Computed values

Experiment gives CdTe (P63mc) a = 4.57, c = 7.47 Å (wurtzite, 298 K) and a density of 5.9 g/cm³ (wurtzite, 300 K). PBE gives wurtzite cadmium(II) telluride (P6$_3$mc, No. 186) a lattice constant a of 4.676 Å, a lattice constant c of 7.665 Å, a density of 5.492 g/cm³, a mean distance to the nearest neighbour of 2.866 Å, a shortest distance from Cd to its first shell of neighbours of 2.866 Å and a longest distance from Cd to its first shell of neighbours of 2.871 Å.